the first transition state in the aqueous cleavage of the In-N bond of In(OH)F(H2O)-NHIn(OH)2(H2O) (a cluster model of InN) by HF, 3 further explicit waters, etchant at 1 mol/L, a path on which the metal first binds the new group; at this point: In-F forms
functional: B3LYP-D4/C-PCM
In–N_LG distance (LG: leaving group): 2.169 Å
imaginary frequency magnitude: 84 cm-1
r(In–F, forming): 2.526 Å
angle between the forming bond and the leaving-group bond: 79 °